Cl_O in amorphous In-Ga-Zn-O (In:Ga:Zn = 1:3:2), O site coordinated by one Ga (1.79 Å), two Zn (1.94, 2.10 Å) and one In (2.41 Å) in the pristine host, Fermi level at CBM, relative to ½Cl2 and ½O2; DD-PBE0 (remark: a learned potential made the glass; not checked against measurements; one site in one model); formation energy of the defect in the +1 charge state 2.99 eV
Mo(HF)(NH)F5 on Mo/N-terminated β-Mo2N(001); r2SCAN+rVV10//rev-vdW-DF2 (remark: the same calculation in rev-vdW-DF2 missed its lab check; a bond is so stretched that an adsorbate may be little more than its pieces; may include the slab's own magnetism; some starts fell apart, so it may be short-lived); E_form using solid Mo and HF, NH3 and H2 gases as references -6.35 eV
SiF3 adsorbed at the Ni-terminated (100) face of δ-Ni2Si, with axes b < a < c; optB88-vdW//rev-vdW-DF2 (remark: the same calculation in rev-vdW-DF2 missed its lab check); energy of formation from HF(g), SiH4(g) and H2(g) -4.93 eV
cyclic C(CH2CH3)CH2CH2CH2CH2CH2 adsorbed on the Mo(110) surface; optB88-vdW//rev-vdW-DF2 (remark: the same calculation in rev-vdW-DF2 missed its lab check); formation energy w.r.t. CH4(g) + H2(g) 4.85 eV
oxygen vacancy near the a-HfO2/a-InGaZnO4 interface, 4.0 Å into a-InGaZnO4 from interface 1, 3 Ga neighbors, E_F = E_VBM(a-InGaZnO4), O2 molecule reference; r2SCAN (remark: one site in one model; includes a wider rearrangement of the stack; not converged with the cell's size; a lower structure may be missing; not checked against measurements); formation energy, charge state +2 0.37 eV
CHCH2OH* on Ru(0001); RPBE//rev-vdW-DF2 (remark: the same calculation in rev-vdW-DF2 missed its lab check); energy of formation from CH4(g), H2O(g) and H2(g) 2.79 eV
adsorbed Co(CH2CHCH) on CoSi(100) (mixed Co/Si termination, 15.4 Si/nm² preadsorbed), cell cross-section 1.17 nm^2; rev-vdW-DF2 (remark: this method missed its lab check on clean surfaces; the surface itself rearranges); formation energy relative to Co(s), CH4(g) and H2(g) 1.94 eV; coverage-induced change in adsorption energy from the clean surface (positive if weaker) -1.15 eV
SiBr2I adsorbate on the Si termination of hexagonal MoSi2(10-11); optB88-vdW//rev-vdW-DF2 (remark: the same calculation in rev-vdW-DF2 missed its lab check; the surface itself rearranges; some starts fell apart, so it may be short-lived); formation energy relative to HBr(g), SiH4(g), HI(g) and H2(g) -3.48 eV
an interstitial N2 molecule in amorphous InGaZnO4 of low density (5.24 g/cm³), at a site beside a void where it rests at charge 0 as an N2 molecule, with N bonded to no metal, and N bonded to Zn at 2.41 Å, Fermi level at the conduction band minimum, against N2 gas; r2SCAN (remark: a learned potential made the glass; not checked against measurements; without dispersion; one site in one model); formation energy of the defect in the 0 charge state -0.19 eV
CH2CC(O)CCHCHC adsorbed on Ir(111); optB88-vdW//rev-vdW-DF2 (remark: the same calculation in rev-vdW-DF2 missed its lab check); energy of formation from CH4(g), H2O(g) and H2(g) 7.42 eV
CCHCCHCO* on Rh(111); r2SCAN+rVV10//rev-vdW-DF2 (remark: the same calculation in rev-vdW-DF2 missed its lab check; the slab's lower magnetic state isn't used); energy of formation from CH4(g), H2O(g) and H2(g) 6.08 eV
CH2NCH surface species on a TaSi2(10-12) slab with silicon termination; rev-vdW-DF2 (remark: this method missed its lab check; the surface itself rearranges); energy of formation from CH4(g), NH3(g) and H2(g) 1.90 eV
Al(CH3)Cl* on Cu(111); rev-vdW-DF2 (remark: this method missed its lab check); E_form using solid Al and CH4, HCl and H2 gases as references -1.42 eV
adsorbate cyclo[CH2CH2CHCHCH2CHCHCH] on an IrAl(110) slab with Al and Ir both in the terminating layer; optB88-vdW//rev-vdW-DF2 (remark: the same calculation in rev-vdW-DF2 missed its lab check); formation energy w.r.t. CH4(g) + H2(g) 7.09 eV
Al(CH3CH(CH2)CH3) adsorbed on Al/Sc-terminated Al3Sc(111) precovered with 13.8 Al per nm², cell cross-section 1.16 nm^2; r2SCAN+rVV10//rev-vdW-DF2 (remark: the same calculation in rev-vdW-DF2 missed its lab check on clean surfaces); formation energy relative to Al(s), CH4(g) and H2(g) 2.47 eV; coverage-induced change in adsorption energy from the clean surface (positive if weaker) 0.41 eV
an interstitial O2 molecule in amorphous Ga-Zn oxide (Ga:Zn = 1:2), at a site beside a void where it rests at charge 0 as a triplet O2 molecule, with O bonded to no metal, and O bonded to no metal, Fermi level at the conduction band minimum, against O2 gas; HSE06 (relaxed in HSE06) (remark: a learned potential made the glass; not checked against measurements, and a related check on crystals missed; without dispersion; one site in one model; includes a lasting rearrangement of the glass); formation energy of the defect in the -2 charge state -1.20 eV